Computed values

r2SCAN predicts that ordered Sn0.75Ge0.25Te (R3m) has a magnetization M of 0.00 μB per atom.

HSE06 gives Cu3CoRh2O6 (P-3m1) (temperature: 300) a lattice thermal conductivity along the most conductive direction at room temperature from the Boltzmann transport equation with HSE06 of 97.86 W/(m·K), an isotopically pure mean κ_L at room temperature (HSE06, BTE) of 89.83 W/(m·K), a fraction of the scattering of heat-carrying phonons arising from four-phonon (4ph) processes in an HSE06 Boltzmann transport calculation at room temperature of 7.8 %, a κ-weighted median phonon MFP (HSE06, BTE, 300 K) of 145.7 nm, a κ_ph(300 K) along a from HSE06 Boltzmann transport calculations of 97.86 W/(m·K) and a HSE06 phonon thermal conductivity in the b direction at room temperature from Boltzmann transport theory of 97.86 W/(m·K).

r2SCAN predicts that the (110) surface of BaSrHgSn (F-43m) has a surface energy of 0.55 J/m2.

r2SCAN+U gives Ba3SrNiO5 (P4/nmm) a volume of 18.2 A^3/atom.

phonons alone in r2SCAN, at 300 K gives Ca4ScN3 (R-3m) (spin-orbit: if heavy) an intrinsic (phonon-limited) resistivity ρ_e-ph at room temperature (r²SCAN plus SOC correction, if any) of 7.61 micro-ohm cm and an electron MFP at room temperature (r²SCAN, incl. SOC correction if any) of 50.9 nm.

Boltzmann equation in r2SCAN+U predicts that Ba10HgPtV6O24 (P3) (temperature: 300) has a r2SCAN+U direction-averaged lattice thermal conductivity κ_L at room temperature of 0.58 W/(m·K), a lowest directional κ_L at room temperature (r2SCAN+U, phonon BTE) of 0.53 W/(m·K), a ratio of maximum to minimum directional lattice thermal conductivity at room temperature from the Boltzmann transport equation with r2SCAN+U of 1.30, an average phonon linewidth-to-frequency ratio at room temperature from the Boltzmann transport equation with r2SCAN+U of 6.34 % and a proportion of κ_lat due to intermode phonon tunnelling at room temperature (Boltzmann transport, r²SCAN+U) of 53.04 %.

r2SCAN predicts that RbPbNb3MoO12 (R3m) has a ΔH_f of -2.47 eV atom⁻¹.

r2SCAN's bands fitted to HSE06's (with spin-orbit coupling) gives ordered PbAs0.25P0.75 (R-3) a HSE06 band gap of the underlying bands, including spin–orbit coupling of 1.29 eV.

strained cells' stresses (r2SCAN+rVV10) predicts that GeSiBr (P-3m1) (temperature: 300, bands: hse06, carriers: electrons, doping: 19) has an input longitudinal modulus for the AMSET calculation of 64 GPa.

r2SCAN+rVV10 predicts that ZrI2 (P63/mmc) has a bulk modulus of 29 GPa.

HSE06 predicts that SnGe2Si3 (P-3m1) has a computed E_g (direct) of 0.38 eV.

r2SCAN gives SiC (P42/mnm) a magnetization M of 0.00 μB per atom.

r2SCAN+rVV10 gives Ag3BO3 (R32) a magnetization M of 0.00 μB per atom.

r2SCAN+U predicts that a (110)-oriented MgNi3O4 surface (P4/mmm) has a surface energy of 1.12 J/m2.

Boltzmann equation in the hybrid HSE06, with Ta's mass set to 92.9 predicts that zircon-type TaBO4 (temperature: 300, mass of: Ta, mass: 92.9) has a proportion of lattice thermal conductivity due to interband phonon tunnelling at room temperature (Boltzmann transport, HSE06, modified mass for one element) of 0.98 %, a 4ph share of the total scattering rate of heat-carrying phonons at room temperature (HSE06 phonon BTE, mass substitution on one element) of 2.2 %, a phonon mean free path at 50% cumulative lattice thermal conductivity at room temperature (BTE, HSE06, one element's mass changed) of 140.6 nm, a lattice thermal conductivity along the a axis at room temperature from the Boltzmann transport equation using HSE06, with the mass of one element altered of 45.08 W/(m·K), a BTE-calculated LTC along the b axis at room temperature using the HSE06 hybrid functional with one element assigned a different mass of 45.08 W/(m·K) and a lattice thermal conductivity along the c axis at room temperature (BTE, HSE06) with the atomic mass of one element altered of 59.30 W/(m·K).

HSE06+D3 gives CsZnInAs2 (P21/c) a computed E_g (direct) of 0.86 eV, a calculated density of 5.78 g/cm³ and an energy relative to the most stable decomposition products of -22 meV atom⁻¹.

r2SCAN+DMFT at 600 K with U = 7 eV and no U on the anions, paramagnetic, from the conductivity under 0.5 eV gives LiNi12O13 (R-3) (u: 7.0, double counting: following, bands: r2scan, kelvin: 600, wavelength: 5000) a plasma energy from the DMFT conductivity integrated up to 0.5 eV of 1.57 eV.

r2SCAN predicts that a (101)-oriented Mn5FeAs4 surface (P-4m2) has a surface energy of 0.71 J/m2.

r2SCAN gives Pt2Al (I4/mmm) a calculated density of 15.85 g/cm³, a cohesive energy per atom of 5.84 eV atom⁻¹ and a N(E_F) of 0.327 per eV per atom.

HSE06 gives Ce2Ta3Nb3S12 (P-62m) a computed E_g (direct) of 1.11 eV.

a model fitted to full electron-phonon transport (PBEsol, on bands fitted to HSE06's, with spin-orbit coupling) predicts that YS2 (C2/m) has an optimised power factor S²σ for hole doping (directional mean, model calibrated on full matrix elements) of 4.2 μW/(cm K²).

r2SCAN+rVV10 predicts that CaPb4Se5 (R-3m) has a maximum directional lattice thermal conductivity at room temperature from the Boltzmann transport equation with r2SCAN of 1.11 W/(m·K).

r2SCAN predicts that Cu8Al2Si (C2/m) has a ⟨ε_2^inter⟩ (λ = 800–2500 nm) of 30.3, a mean absorption cross section per unit volume of a small sphere in water at wavelengths from 700 to 1350 nm of 3.3 μm² per μm³ and a mean absorption cross section per unit volume of a small sphere in water at wavelengths from 400 to 700 nm of 19.6 μm² per μm³.

PBEsol gives La4In3 (R-3) a calculated density of 7.20 g/cm³, an energy relative to the most stable decomposition products of 27 meV atom⁻¹ and a N(E_F) of 1.01 per eV per atom.

r2SCAN, for the best-conducting or the mean polarisation gives HfAl3C3 (P63/mmc) a ħω at interband Im ε = 1 (best-conducting or mean polarization) of 2.23 eV and a lowest plasmon resonance energy (max-conductivity or avg. polarization) of 1.80 eV.

r2SCAN predicts that Be6Al6C3Se5S4 (P-4m2) has a magnetization M of 0.00 μB per atom.

HSE06 with spin-orbit coupling predicts that BiSbAsTe3SI (R3m) has a HSE06 lowest direct band gap minus fundamental band gap, both including spin–orbit coupling of 0.00 eV.

r2SCAN+rVV10 predicts that RhSn3F3 (R-3c) has a ΔH_f of -1.71 eV atom⁻¹.

r2SCAN predicts that a (105)-oriented Ti2WB4 surface (Imm2) has a surface energy of 3.44 J/m2.

r2SCAN gives Sc20Zr7N26 (R-3m) a minimum ħω_p over polarizations of 3.57 eV, an intermediate-to-maximum principal plasma frequency ratio of 0.92, an integrated solar absorptance A_sol of an optically flat surface of 50 %, a visible light transmission (VLT) at 200 nm film thickness of 8 %, a localized surface plasmon resonance quality factor −ε_1/ε_2 at 555 nm of 0.00 and a power reflection coefficient at 555 nm of 8 %.

r2SCAN predicts that GeTeO5 (C2/c) (temperature: 300, grain: 20) has a maximum directional lattice thermal conductivity at room temperature from the Boltzmann transport equation with r2SCAN of 17.92 W/(m·K), an isotropic average of the lattice thermal conductivity tensor at room temperature without isotopic disorder (phonon Boltzmann equation, r2SCAN meta-GGA) of 13.01 W/(m·K), a four-phonon contribution to the total scattering rate of heat-carrying phonons at room temperature (BTE, r2SCAN) of 8.3 %, a thermal-conductivity-weighted median phonon mean free path at room temperature from r2SCAN BTE calculations of 64.0 nm, an a-axis lattice thermal conductivity at room temperature (r2SCAN, phonon BTE) of 10.17 W/(m·K) and a BTE-calculated b-direction phonon thermal conductivity κ_ph at room temperature in r2SCAN of 10.35 W/(m·K).

PBEsol gives a (001)-oriented TiNb3O surface (P4/nmm) a WF of 2.76 eV.